Compound; Space group; Functional; Remark; ΔEf [eV/atom]
monoclinic Al2Se5; C2/m; DFT (r2SCAN); doubtful: it includes the strain energy of another functional's geometry; -0.68